## Y₃Sc₂AlIn₂N₈ [P2/m]
LDA results
remark: doubtful: it includes the strain energy of another functional's geometry
mixing enthalpy with respect to P2/m Y₃Sc₃In₂N₈ and P2/m Y₃Al₃In₂N₈: 9.058 meV atom⁻¹